First-principles data

clean Ru(0001) vs. SiOCH modelled as methylated a-SiO2 with 2.8 Si-CH3/nm² and 1.4 OH/nm², initial uptake of RuO4 after the inhibitor acetic acid (100 Pa; a layer with a one-molecule gap in each cell wherever it stays, which leaves SiOCH with none), precursor partial pressure 10 Pa
functional: transition-state theory on optB88-vdW//r2SCAN+rVV10 (no better than guessing on published processes)
remark: r2SCAN+rVV10 missed its lab check on sticking probabilities; first steps on ideal surfaces, not a film's selectivity; one patch of a glass that a learned potential made; the slab may have a lower form; this approach missed its lab check on selectivity; uptake on Ru(0001) is rough; uptake on SiOCH may be too low
log10 of the uptake rate ratio of Ru(0001) to SiOCH at 150 °C: 12.0
log10 of the uptake rate ratio of Ru(0001) to SiOCH at 250 °C: 10.5
log10 of the uptake rate ratio of Ru(0001) to SiOCH at 350 °C: 9.5